{"formula": "layered Ruddlesden-Popper perovskite Sr4Ti3O10", "case": "(001) film at +2% biaxial strain, space group Aea2, the ideal Ruddlesden-Popper cell's axes a ≤ b, single domain at 0 K and fixed strain", "xc": "r2SCAN+rVV10 with PBEsol's Born charges and ε∞", "remark": "this method missed its lab check; the cell is polar, so this may be a frozen ferroelectric's response", "mean static permittivity": 72.1, "static permittivity normal to the film": 29.3, "static permittivity along a": 93.5, "static permittivity along b": 93.5, "static permittivity along c": 29.3}
{"formula": "encounter complex for gas-phase conversion of RhCl(PF3)2 and BH3 into RhH(PF3)2 and BH2Cl by ligand exchange", "case": "multiplicity = 1", "xc": "PBE0-D3(BJ)//ωB97X-D3(BJ)", "remark": "not checked against measurements", "enthalpy at 298 K relative to the separated reactants [kJ/mol]": -108.7}
{"formula": "Si(111), with one H on each top Si atom", "case": "etch step (*Si)GeH2F → *SiF + GeH2(g) (GeH2 leaving), 1.15 nm² cell", "xc": "RPBE//r2SCAN+rVV10", "remark": "r2SCAN+rVV10 missed its lab check on desorption", "reaction energy (to the separated products) [eV]": 1.06}
{"formula": "amorphous In-Ga-Zn oxide (In:Ga:Zn = 2:3:1)", "case": "Ga atom (with a share of the trapped electrons; neighbours O at 1.86, 1.90 and 1.96 Å; nearest metal In at 2.72 Å; 3.88 Å from the defect) at interstitial H (charge -1; as a hydroxyl; nearest metals Zn at 2.4 Å, In at 2.5 Å, In at 2.5 Å, In at 2.6 Å and In at 2.9 Å)", "xc": "r2SCAN meta-GGA", "remark": "not checked against measurements; a learned potential made the glass; metals trap two of the electrons, and in HSE06 such forms are almost never as stable as charge +1; includes a lasting rearrangement of the glass; without the cell's charged background, about 0.2 eV higher per unit of positive charge; with the core hole its sign may differ", "initial-state Ga 1s binding-energy shift (relative to its element's mean in the defect-free film) [eV]": -0.26, "initial-state Ga 1s binding-energy shift (relative to the same atom without the defect) [eV]": -0.09}
{"formula": "InGaZnO4 quenched into the amorphous state at 270 K ps⁻¹", "case": "In atom (bonded to 5 O at 2.08 to 2.25 Å), defect-free, melt-quenched sample 5", "xc": "r2SCAN meta-GGA", "remark": "such values missed their lab check, which had only other elements; a learned potential made the glass", "quadrupole coupling C_Q of ¹¹⁵In [MHz]": 247, "field-gradient asymmetry η": 0.72}
{"formula": "Si-N bond breaking by acid hydrolysis (H3O⁺ in water, Si3N4 cluster model Si(NH2)(OH)2-NHSiH3)", "case": "with 3 extra explicit water molecules and 1 M etchant, via an associative route", "xc": "PBE0-D3(BJ)/SMD//B3LYP-D4", "remark": "this method missed its lab check", "Gibbs energy of the reactant complex relative to the separated reactants (25 °C) [kJ/mol]": -16.9, "Gibbs energy of the first transition state relative to the separated reactants (Si-O forms, 25 °C) [kJ/mol]": 8.8, "Gibbs energy of the first intermediate relative to the separated reactants (adduct, 25 °C) [kJ/mol]": -6.0, "Gibbs energy of the second intermediate relative to the separated reactants (adduct, 25 °C) [kJ/mol]": 4.8, "Gibbs energy of the third transition state relative to the separated reactants (H transfer, 25 °C) [kJ/mol]": 0.2, "Gibbs energy of the third intermediate relative to the separated reactants (adduct, 25 °C) [kJ/mol]": -36.1}
{"formula": "amorphous SiO2 with 4.1 OH/nm²", "case": "full inhibitor layer of (dimethylamino)trimethylsilane (bound by SiMe3(NMe2) + H* → SiC3H9* + C2H7N), 2.8 molecules per nm² in a 1.45 nm² surface cell", "xc": "r2SCAN+rVV10", "remark": "one patch of a glass that a learned potential made; the slab has a lower form", "highest occupied level of the slab (relative to vacuum) [eV]": -6.93, "lowest unoccupied level of the slab (relative to vacuum) [eV]": -1.22}
{"formula": "AlN (wurtzite), Ca content 16.7% and Si content 16.7% of cation sites", "case": "(0001) growth plane, +2% biaxial strain, disorder represented by a single quasi-random Al32Ca8Si8N48 supercell", "xc": "r2SCAN+rVV10", "mean Born effective charge of N (perpendicular to c) [e]": -2.61, "mean Born effective charge of N (along c) [e]": -2.71}
{"formula": "Ag on Ta(110) in pseudomorphic registry", "xc": "r2SCAN+rVV10", "lower principal misfit strain (positive if stretched) (against its own fcc (111)) [%]": -6.7, "higher principal misfit strain (positive if stretched) (against its own fcc (111)) [%]": 14.3, "biaxial misfit strain (positive if stretched) (against bcc (110) at the same volume per atom) [%]": 1.8}
{"formula": "adsorbed ruthenium cluster of 2 atoms on clean ZrN(100)", "case": "unreacted on the surface", "xc": "r2SCAN+rVV10", "remark": "this method missed its lab check; the program warned about an electronic state", "energy of the heaped or upright form less the flat-lying form [eV]": 2.10}
{"formula": "B2(a) → 2 B(a), NiSi(111), Ni/Si termination", "xc": "harmonic transition-state theory on r2SCAN+rVV10//rev-vdW-DF2", "remark": "the same calculation in rev-vdW-DF2 missed its lab check on barriers; the saddle has no imaginary mode on a rigid slab; the barrier may be too low, as DFT didn't follow the whole path", "log10 of the forward rate constant in s⁻¹ (200 °C)": 8.2, "log10 of the forward rate constant in s⁻¹ (300 °C)": 9.0, "log10 of the forward rate constant in s⁻¹ (400 °C)": 9.5, "log10 of the backward rate constant in s⁻¹ (300 °C, per site at unit coverages)": 3.0}
{"formula": "pristine Rh(111)", "case": "Mo atom (in ClMoO2; bonded to 2 O and Cl, and to Rh of the surface) of the adsorbed product of the step MoO2Cl2 → MoO2Cl* + Cl*, surface concentration Γ = 1.01 nm⁻²", "xc": "PBEsol ΔSCF on r2SCAN+rVV10 geometries", "remark": "not checked against measurements; the product may have lower forms; less sure for a transition metal in a compound", "core-level Mo 3d5/2 binding-energy shift (relative to Mo bonded to 2 O and 2 Cl in gaseous MoO2Cl2, after adding the adsorbate-free surface's work function) [eV]": -4.47}